Calculations on near-interfacial H_i defect in an a-ZrO2/a-Al2O3 stack (5.8 Å from interface 2 in a-ZrO2, bonded to 1 O for q = +1 and to 2 Zr for q = -1) with HISS (remark: one site in one model; a metastable level in HSE06; the glass itself may hold the carrier; the H stays a proton, with its electrons on the stack's own atoms; its depth differs with its charge; the same calculation in HSE06 missed its lab check) yield an ε(+1/0) − E_VBM, a-ZrO2 of 5.82 eV.